formula & symmetry & theory & Voigt–Reuss–Hill shear modulus [GPa] & E_Hill [GPa] & ν_H & v_L (polycrystal) [km s⁻¹] & S-wave velocity of the polycrystalline material [km s⁻¹] & Debye temperature from elastic wave velocities [K] \\
\hline
orthorhombic PdSiS & Pca21 & PET-OMat-S (machine-learned potential) & 59.19 & 151.6 & 0.280 & 5.918 & 3.271 & 424.8 \\